Simulation summary

trigonal GeSiC [P3m1], under an applied pressure of 12 GPa; HSE06; density of states within about 0.2 eV of the Fermi level 0.164 states/eV per atom
tetragonal ordered Mg0.5Zn0.5Sc [P4mm]; r2SCAN; density of states within about 0.2 eV of the Fermi level 0.985 states/eV per atom; mean Fermi velocity 3.119 10⁵ m/s; Drude plasma energy (mean over directions) 3.861 eV; Drude plasma energy (in the basal plane) 4.350 eV; Drude plasma energy (along c) 2.624 eV; resistivity times mean free path, ρλ (mean over directions) 12.52 10⁻¹⁶ Ω m²
Ti2Pt3Ga [P4/mmm]; PBEsol (remark: doubtful); density of states within about 0.2 eV of the Fermi level 0.972 states/eV per atom
hexagonal AlZrGe [P-62m]; OFR2; density of states within about 0.2 eV of the Fermi level 0.643 states/eV per atom
fluorite-type CoSi2, +6.75% shear, axes [110] and [001]; GW (G₀W₀@PBEsol); density of states within about 0.2 eV of the Fermi level 0.378 states/eV per atom; mean Fermi velocity 6.482 10⁵ m/s
tetragonal MnCuYGe2 [I-4m2], -0.75% uniaxial strain parallel to [110]; HSE06; density of states within about 0.2 eV of the Fermi level 0.305 states/eV per atom; spin polarisation near the Fermi level -45.52 %; largest spin moment on one atom 4.068 μB; energy relative to the unstrained cell 0.436 meV/atom; uniaxial stress, positive in tension -1.002 GPa
tetragonal TaHf2CN2 [I4mm]; vdW-DF-cx; density of states within about 0.2 eV of the Fermi level 0.266 states/eV per atom
rhombohedral CuRh [R-3m]; BEEF-vdW; density of states within about 0.2 eV of the Fermi level 1.463 states/eV per atom; mean Fermi velocity 3.234 10⁵ m/s; Drude plasma energy (mean over directions) 6.783 eV; Drude plasma energy (in the basal plane) 7.284 eV; Drude plasma energy (along c) 5.649 eV; resistivity times mean free path, ρλ (mean over directions) 5.224 10⁻¹⁶ Ω m²
hexagonal WC [P-6m2], +4.5% shear, axes [0001] and [11-20]; PBEsol; density of states within about 0.2 eV of the Fermi level 0.152 states/eV per atom; mean Fermi velocity 5.333 10⁵ m/s; energy relative to the unstrained cell 20.87 meV/atom; shear stress 14.36 GPa
tetragonal Cu2NiNb [P4mm]; r2SCAN; density of states within about 0.2 eV of the Fermi level 0.530 states/eV per atom; mean Fermi velocity 4.532 10⁵ m/s
Co2Si [Fm-3m], -2% biaxial strain in the (001) plane; r2SCAN; density of states within about 0.2 eV of the Fermi level 1.180 states/eV per atom; mean Fermi velocity 3.255 10⁵ m/s; spin polarisation near the Fermi level -57.20 %; largest spin moment on one atom 0.493 μB; energy relative to the unstrained cell 8.015 meV/atom; mean in-plane stress, positive in tension -5.663 GPa
MgCd2Sb2 [P-3m1], on the lattice of MgCd2As2; r2SCAN; density of states within about 0.2 eV of the Fermi level 0.132 states/eV per atom
orthorhombic NiCr2 [Fmmm], at the lattice parameters of Nb2Ni; HSEsol; density of states within about 0.2 eV of the Fermi level 0.765 states/eV per atom; mean Fermi velocity 3.475 10⁵ m/s
Ta2Ag [I4/mmm]; r2SCAN; density of states within about 0.2 eV of the Fermi level 0.561 states/eV per atom; mean Fermi velocity 5.889 10⁵ m/s; Drude plasma energy (mean over directions) 5.916 eV; Drude plasma energy (in the basal plane) 6.347 eV; Drude plasma energy (along c) 4.943 eV; resistivity times mean free path, ρλ (mean over directions) 9.724 10⁻¹⁶ Ω m²
monoclinic TlWOBr4 [C2/m]; r2SCAN+rVV10; density of states within about 0.2 eV of the Fermi level 0.860 states/eV per atom
trigonal MoTiSi2C4 [P3m1], under an applied pressure of 4 GPa; optB88-vdW; density of states within about 0.2 eV of the Fermi level 0.239 states/eV per atom
trigonal TiZrSe3Te [P3m1]; rVV10; density of states within about 0.2 eV of the Fermi level 0.277 states/eV per atom; shear modulus (Hill average) 20.99 GPa; Young's modulus (Hill average) 52.28 GPa; elastic constant C11 94.69 GPa; elastic constant C12 23.03 GPa; elastic constant C13 12.96 GPa
W3Mo5 [Fmmm]; HSEsol; density of states within about 0.2 eV of the Fermi level 0.446 states/eV per atom
AuAsTe4 [C2/m]; vdW-DF3-opt1; density of states within about 0.2 eV of the Fermi level 0.499 states/eV per atom
tetragonal Pt5TiP [P4/mmm]; r2SCAN; density of states within about 0.2 eV of the Fermi level 0.575 states/eV per atom
orthorhombic ZnNiRhCa2 [Imm2], under an applied pressure of 3 GPa; PBEsol; density of states within about 0.2 eV of the Fermi level 0.434 states/eV per atom
orthorhombic GaZnTiIn [Pmmm]; r2SCAN+D3(BJ)-ATM; density of states within about 0.2 eV of the Fermi level 0.282 states/eV per atom; mean Fermi velocity 6.826 10⁵ m/s
tetragonal Ir3Ti5 [P4/mmm]; r2SCAN; density of states within about 0.2 eV of the Fermi level 0.590 states/eV per atom
tetragonal Ni2SrSi2N [I4/mmm], +2% uniaxial strain parallel to [100]; r2SCAN-L; density of states within about 0.2 eV of the Fermi level 0.342 states/eV per atom; energy relative to the unstrained cell 2.360 meV/atom; uniaxial stress, positive in tension 2.619 GPa